Calculated properties

We ran DFT (r2SCAN) on the 193Ir Mössbauer effect in ScRh₆Ir (P4/mmm, tetragonal) and found that its isomer shift (IS) at the Ir site relative to Ir metal is 0.74 mm/s.
We ran DFT (r2SCAN) on GdFe4Al8 (I4/mmm) and found that its mean Bader effective charge QB of Gd is 1.35 e, its mean Bader effective charge QB of Fe is -1.85 e and its mean Bader effective charge QB of Al is 0.76 e.
We ran DFT (r2SCAN) on UCoAl₄ (P6̄2m, hexagonal) and found that its calculated electronic band gap is 0.0 eV.
We ran DFT (r2SCAN) on Sc₄Rh₅Ga (P4/mmm, tetragonal) (remark: metallic, and in good metals electrons carry most of the heat) and found that its Pugh's ductility index (B/G) is 2.34, its P-wave velocity VP is 5.61 km s⁻¹, its vt is 2.93 km s⁻¹, its average sound velocity is 3.28 km s⁻¹, its characteristic Debye temperature Θ is 388 K and its theoretical minimum κL is 1.0 W m⁻¹ K⁻¹.